First-principles data

SevenNet-0 (machine-learned potential) run on Sr2CrTiO6 (space group Fm-3m, No. 225) finished: lowest zone-center optical phonon frequency (negative if imaginary) = -56.65 cm⁻¹
PBE+D3(BJ) run on ordered ZrS0.5Se1.5 (space group P3m1, No. 156), fixed Mo2SSe3 cell finished: mean distance to the closest neighbouring atom = 2.582 angstrom, average nearest-neighbor distance at the 6-coordinate Zr site = 2.597 angstrom
HSE06@PBE run on PbCdSeTe (space group R3m, No. 160) finished: calculated lowest direct band-gap energy E_dir = 1.231 eV
PBE+D3(BJ) run on ordered Rb0.5Li0.5Te0.25Se0.75 (space group P3m1, No. 156), under 0.5 GPa finished: calculated band gap Eg = 0.6 eV